scandium arsenate (ScAsO4) in I-4 | CHGNet 0.3.0 (machine-learned potential) | stiffness matrix element C11: 15.61 GPa | stiffness matrix element C12: 1.39 GPa | stiffness matrix element C13: 10.27 GPa | stiffness matrix element C33: 27.68 GPa | stiffness matrix element C44: -6.57 GPa
Bi4TeSe3 in R-3m | PET-MAD-S 1.6 (machine-learned potential) | stiffness matrix element C11: 80.01 GPa | stiffness matrix element C12: 60.65 GPa | stiffness matrix element C13: 47.41 GPa | stiffness matrix element C33: 40.69 GPa | stiffness matrix element C44: 24.86 GPa
NbHf3O8 in I-42m | MACE-MPA-0 (machine-learned potential) | stiffness matrix element C11: 420.1 GPa | stiffness matrix element C12: 155.4 GPa | stiffness matrix element C13: 105.2 GPa | stiffness matrix element C33: 325.3 GPa | stiffness matrix element C44: 6.87 GPa
RbNaO8I2 in R-3m | DFT-PBEsol | stiffness matrix element C11: 27.38 GPa | stiffness matrix element C12: 8.07 GPa | stiffness matrix element C13: 6.48 GPa | stiffness matrix element C33: 39.12 GPa | stiffness matrix element C44: -1.71 GPa